diamond cubic silicon, Au_Si-N_Si, charge -1, spin 1/2, about Cs symmetry, nucleus: Si with 4 Si at 2.36 Å, 5.87 Å from the atom with the most spin, mean of 2 alike
functional: r2SCAN on HSE06 geometries
remark: the isotropic part lacks core polarization
²⁹Si isotropic hyperfine coupling constant: -12.4 MHz
anisotropic ²⁹Si hyperfine constant b (A∥ = a + 2b): -2.00 MHz